Computed values

[PBEsol] B₂IrN₂NiY₂ (P4̄m2): DOS within ~0.2 eV of E_F = 0.303 states/eV per atom, Voigt–Reuss–Hill shear modulus = 111.4 GPa, E_VRH = 284.4 GPa, second-order elastic constant C11 = 309.6 GPa, second-order elastic constant C12 = 161.7 GPa, second-order elastic constant C13 = 139.7 GPa